We ran r2SCAN+rVV10 on Bi2RaTh in #166 and found that its energy above the ground-state hull is 0.0 meV/atom, its cohesive energy is 4.25 eV atom⁻¹, its ρ is 8.93 g cm⁻³ and its formation energy with SOC is -0.968 eV atom⁻¹.

When CsHInTl in #44 is calculated with r2SCAN+rVV10, the closest In–H contact distance is 1.89 Å, the closest Cs–H contact distance is 2.97 Å and the closest Tl–In contact distance is 3.16 Å.

We ran DFT-r2SCAN on In2Pt2Y in #129 and found that its unscreened plasma energy of the conduction electrons is 4.40 eV, its minimum unscreened ħω_p over polarizations is 2.68 eV, its lowest plasmon energy is 12.10 eV, its negative of the ratio of the real to the imaginary part of the permittivity at 633 nm is 0.49, its solar-weighted absorptance of an optically thick sample is 40 % and its visible light transmittance of a 10 nm film is 37 %.

We ran DFT-r2SCAN on Ag7BaZn5 in #44 and found that its Vzz(Ba) is 3.42 ×10²¹ V/m², its quadrupole asymmetry parameter for barium is 0.15, its Ba quadrupolar coupling magnitude is 19.5 MHz and its Ba NQR frequency ν_NQR (highest line) is 9.80 MHz.